Computed values

With r²SCAN ΔSCF, we obtain for the metal atom (of those within 4 Å) whose 1s level changes most at an O vacancy (charge +2) in amorphous InGaZnO4 of low density (5.53 g/cm³) (remark: not checked against measurements; a learned potential made the glass; without the cell's charged background, about 0.2 eV higher per unit of positive charge; some sites include a lasting rearrangement of the glass) a Ga 2p ⟨ΔEb⟩ over 10 Ga sites (zero at the mean Ga binding energy of the film without defects) of 0.53 eV, a ΔEB(Ga 2p) relative to the Ga average in the defect-free film (minimum of 10 Ga sites) of 0.06 eV, a Ga 2p binding energy minus its mean over Ga atoms in the defect-free film, highest of 10 sites where the atom in question is Ga of 0.99 eV, an In 3d ⟨ΔEb⟩ over 14 In sites (zero at the mean In binding energy of the film without defects) of 0.50 eV, a ΔEB(In 3d) relative to the In average in the defect-free film (minimum of 14 In sites) of 0.12 eV and an In 3d binding energy minus its mean over In atoms in the defect-free film, highest of 14 sites where the atom in question is In of 0.85 eV.